Computed values

orthorhombic perovskite RhTbO3 (100) surface, 2 O termination above Tb / r²SCAN (remark: 4f levels left out) / filled surface-state position with respect to the VB maximum 0.13 eV / unoccupied surface-state depth (E_c − E_ss) 0.51 eV / mean of the two principal surface stresses (tension positive) 0.8 N/m